Calculations on petedunnite (CaZnSi2O6) [C2/c] with r2SCAN yield an electron Fröhlich coupling constant of 2.10, an electron polaron binding energy Ep of 146 meV, an electron polaron mass of 0.63 mₑ, an αh of 5.43, a polaronic binding energy of a hole of 404 meV and a ⟨ħω_LO⟩ of 68 meV. Calculations on WO(P2O7) [C2/m] with r2SCAN+rVV10 and r2SCAN yield an electron Fröhlich coupling constant of 3.41, an electron polaron binding energy Ep of 299 meV and a ⟨ħω_LO⟩ of 84 meV.